Calculations on a rhenium-on-tin substitution in columbite-type SnO2 (1 of 8 replaced) with AM05 yield a net spin magnetic moment per cell of 2.969 μ_B.
With r2SCAN meta-GGA, we obtain for W replacing Sr (WSr) in tetragonal strontium titanate (substitution level 1/8) a net spin magnetic moment per cell of 4 μ_B.
Calculations on a neutral Ga monovacancy (VGa) (site 4 of 5) in Ga₅Al₂As₆Sb in R3m, no. 160 (42-site supercell) with HISS (remark: doubtful) yield a net spin magnetic moment per cell of 1 μ_B.
Calculations on a neutral Te-on-In antisite (TeIn) in BaIn₂Te₄ in I422, no. 97 (28-site supercell) with HSE06 hybrid DFT yield a net spin magnetic moment per cell of 1 μ_B and a maximum site-projected spin moment of 0.284 μ_B.